First-principles data

ordered Si$_{0.5}$Ge$_{0.5}$ (space group Pmm2); PBE0@PBE; calculated smallest valence-to-conduction band gap at the same k-point: 1.807 eV
aluminum antimonide (AlSb); DFT (PBE); calculated smallest valence-to-conduction band gap at the same k-point: 1.255 eV; vs experimental value: smallest direct gap 2.38 eV (sphalerite)
ordered RuGe$_{0.25}$Si$_{0.75}$ (space group R3); B3PW91; calculated smallest valence-to-conduction band gap at the same k-point: 1.212 eV
Mg$_{2}$SnGeN$_{4}$ (space group Pc); PBE+D3; calculated smallest valence-to-conduction band gap at the same k-point: 1.885 eV
ordered Ga$_{0.75}$Al$_{0.25}$As (space group Amm2); HSE03; calculated smallest valence-to-conduction band gap at the same k-point: 1.078 eV; vs experimental value: Ga0.75Al0.25As (alloy, F-43m): band gap 1.81 eV (film, 300 K, direct, reflectivity)
monoclinic AlNbO4 (space group C2/m), on the lattice of GaNbO4; HSE06@PBE; calculated smallest valence-to-conduction band gap at the same k-point: 5.752 eV
bismuth arsenate (BiAsO$_{4}$) (space group P2$_{1}$/c); DFT (PBEsol); calculated smallest valence-to-conduction band gap at the same k-point: 3.373 eV
LiBeAs (space group P4/nmm), +0.75% biaxial strain in the (110) plane; DFT (PBE); calculated smallest valence-to-conduction band gap at the same k-point: 1.302 eV